Computed values

r2SCAN run on trigonal FeCo2 (P-3m1) finished: average Bader volume of Fe = 10.8 Å³, average Bader volume of Co = 11.5 Å³
r2SCAN run on orthorhombic MgCuAl (Imma) finished: average Bader volume of Mg = 6.2 Å³, average Bader volume of Cu = 23.1 Å³, average Bader volume of Al = 17.4 Å³